Zn2VN3 in Cmc2_1, H interstitial (H_i) | DD-RSH-CAM | (+1/0) CTL above the VBM: 2.23 eV | (+1/0) CTL below the CBM: 0.53 eV
BaTe4O9 in C2/c, La on Ba's site, in the growth that favours it most | r²SCAN with HSE06 band edges | defect formation energy at the valence band maximum (q = +1): -1.52 eV | defect formation energy at the valence band maximum (q = 0): 1.95 eV | defect formation energy at the valence band maximum (q = -1): 4.73 eV
InTa6Cl18 in R-3 | DFT-HSE06 | calculated bandgap energy: 0.7 eV
RbAcCuO3 in C2/m | r²SCAN shifted to the HSE06 gap | Abbe number (ν_d): 7.7
GaSb/InP0.6875Sb0.3125 heterojunction, (001) orientation, at the in-plane lattice constant of GaSb | HSE06 + SOC | CBM of InP0.6875Sb0.3125 relative to GaSb: -0.437 eV | calculated E_g(InP0.6875Sb0.3125): 0.573 eV
wolframite-type InVO4 in P2/c, Mo on V's site | r²SCAN with HSE06 band edges (remark: further charges may be stable) | (+1/0) CTL below the CBM: 0.29 eV
scheelite LuNbO4 in I41/a, Nb on Lu's site, in the growth that favours it most | r²SCAN with HSE06 band edges (remark: further charges may be stable) | midgap formation energy: -1.15 eV
AgAuSn2 in P2_1/m, Mössbauer hyperfine parameters of 197Au | DFT-r2SCAN | Au quadrupole splitting: 0.61 mm/s | V_zz at the Au nucleus: 5.52 ×10²¹ V/m² | EFG asymmetry parameter η at the Au site: 0.53
strontium germanate in P-1, interstitial Ge (Ge_i) | r²SCAN with HSE06 band edges (remark: further charges may be stable) | configuration-coordinate crossing-point barrier for electron capture by the +4 charge state: 0.39 eV
VPd2/F-terminated diamond(100) contact | DFT-r2SCAN | interface energy E_int: -2.52 J/m2
sanbornite (barium disilicate), C-for-O substitution (C_O), Wyckoff position 4c at (0.34, 0.25, 0.04), growth conditions giving the defect its lowest formation energy | r²SCAN with HSE06 band edges (remark: further charges may be stable) | defect formation energy at the valence band maximum (q = +2): 2.11 eV
ScPt2Al in Pmmm | DFT-r2SCAN | V_zz at the Pt nucleus: 11.6 ×10²¹ V/m² | EFG asymmetry parameter η at the Pt site: 0.99